Simulation summary

When the (10-10) facet of LaCoNiIr3 (P-6m2) is calculated with r2SCAN meta-GGA, the surface energy is 2.07 J/m2.
We ran a learned potential, quasi-harmonic to first order, on a structure that the potential relaxed and DFT didn't on WRe4OsC3 (P63mc) and found that its mean linear thermal expansion at 300 K by a learned potential is 3.9 10⁻⁶/K, its mean linear thermal expansion from 300 to 1000 K by a learned potential is 4.6 10⁻⁶/K, its mean Grüneisen parameter at 300 K by a learned potential is 1.68, its thermal pressure coefficient at 300 K by a learned potential is 4.73 MPa/K, its thermal expansion along a at 300 K by a learned potential is 3.6 10⁻⁶/K and its thermal expansion along b at 300 K by a learned potential is 3.6 10⁻⁶/K.